YZn13 [Fm-3c, no. 226] by r2SCAN → volume 15.3 A^3/atom
Ba2InZrO6 [Fm-3m, no. 225] by r2SCAN → ħω_p 2.09 eV, Fermi-surface rms average of v_F 2.12 ×10⁵ m/s, ρ_0λ product 25.1 ×10⁻¹⁶ Ω m², transport spin polarization P_t -100 %
MnFeP4O12 [C2/c, no. 15] by r2SCAN+U → elastic modulus c46 -8.4 GPa
YSCl [Pmmn] by r2SCAN+rVV10 → electron m* (∥ a) 0.68 m_e, effective electron mass in the c direction 1.0 m_e, electron effective mass along the b axis 1.6 m_e
Li2Sr4Cd3P6 [Cmcm, no. 63] by r2SCAN → energy separation between the two highest valence bands 0.00 eV
CeNdO2Cl2 [P4mm, no. 99] by r2SCAN+U → closest Ce–O contact distance 2.35 Å, closest Nd–O contact distance 2.36 Å, closest Nd–Cl contact distance 3.09 Å, closest Ce–Cl contact distance 3.16 Å
Fr2Ga2As2O [C2/m] by HSE06 → calculated smallest direct gap 1.63 eV, calculated band gap with SOC 1.48 eV, calculated min. direct gap (incl. SOC) 1.52 eV
Ni2Pt [Pnma] by r2SCAN → 3d orbital population per Ni atom (occupied states) 8.7, centroid of the occupied Ni 3d PDOS (E_F = 0) -2.22 eV, 5d orbital population per Pt atom (occupied states) 9.0, centroid of the occupied Pt 5d PDOS (E_F = 0) -3.93 eV
Ba2PdAu6Si [R-3m, no. 166] by r2SCAN → C_abs/V of a small sphere in water (400–700 nm) 24 μm²/μm³, C_abs/V of a small sphere in water (700–1350 nm) 7.3 μm²/μm³
Na2LaSmS4 [P2/m, no. 10] by r2SCAN shifted to the HSE06 gap → RI (589 nm, ⊥ bc plane) 2.24, refractive index at 589 nm for light polarized along b 2.39, refractive index n in the crystallographic c direction at λ = 589 nm 2.39
Ba2MgAgZn2 [Ibam] by r2SCAN (remark: metallic, and in good metals electrons carry most of the heat) → ratio of bulk modulus to shear modulus 2.62, v_l 2.71 km/s, shear sound velocity 1.36 km/s, average sound speed v_avg 1.52 km/s, Debye temperature 146 K, glass limit of κ_lat 0.31 W m⁻¹ K⁻¹
BeB2H6 [Ibam, no. 72] by r2SCAN+rVV10 → effective electron mass in the c direction 0.45 m_e, electron m* (∥ a) 0.69 m_e, electron effective mass along the b axis 30 m_e